First-principles data

Task: estimate the r2SCAN+rVV10 result for the reaction O-Mo(NMe2)3* → O-Mo(NMe2)(NMeCH2)* + HNMe2 (hydrogen transfer between ligands; following O-H* + Mo(NMe2)4 → O-Mo(NMe2)3* + HNMe2; the grafted Mo is bonded to one O of the surface) on α-cristobalite SiO$_2$(101) terminated by 4.9 non-geminal single silanol groups per nm² (1.63 nm² cell).
Answer: H-N distance at the transition state (a bond that the reaction forms) 1.37 Å, Mo-C distance at the transition state (a bond that the reaction forms) 2.28 Å, C-H distance at the transition state (a bond that the reaction breaks) 1.39 Å, Mo-N distance at the transition state (a bond that the reaction breaks) 2.14 Å and lower bound on the transition state's imaginary frequency 1396 cm-1

Task: estimate the r2SCAN+rVV10 result for the reaction N-H* + Hf(NMe2)4 → N-Hf(NMe2)3* + HNMe2 (Hf(NMe2)4 = tetrakis(dimethylamido)hafnium) on amorphous Si3N4 with 4.3 F and 4.3 NH per nm² (1.16 nm² cell) (remark: crowded by its periodic images; one patch of a glass that a learned potential made; the slab has a lower form).
Answer: H-N distance at the transition state (a bond that the reaction forms) 1.44 Å, Hf-N distance at the transition state (a bond that the reaction forms) 2.24 Å, N-H distance at the transition state (a bond that the reaction breaks) 1.21 Å, Hf-N distance at the transition state (a bond that the reaction breaks) 2.19 Å, lower bound on the transition state's imaginary frequency 924 cm-1 and zero-point correction to the transition-state energy (relative to the separated reactants) 0.05 eV